Simulation summary

* SrLaTiO4 [No. 63]: r²SCAN heat of formation -3.4 eV per atom
* RbCuSb2Te4 [No. 160]: r2SCAN+rVV10 heat of formation -0.3 eV per atom